1. hydroxylated monoclinic ZrO2(-111) surface (4.5 bridging OH/nm²), surface Zr atom (bonded to 2 H and 6 O; 1.7 Å below the adsorbate-free surface's top heavy atom) beside intact adsorbed SiH3(NiPr2), adsorbed at a surface density of 0.75 × 10¹⁴ per cm²: r2SCAN ΔSCF on r2SCAN+rVV10 geometries (remark: its lab check passed, but had no case like this; a bond of the surface opens; less sure for a transition metal in a compound) Zr 3d5/2 binding energy shift relative to the substrate peak -0.47 eV, initial-state term of ΔE_B(Zr 3d5/2) relative to the substrate line -0.36 eV, final-state contribution to the Zr 3d5/2 core-level shift relative to the substrate peak -0.11 eV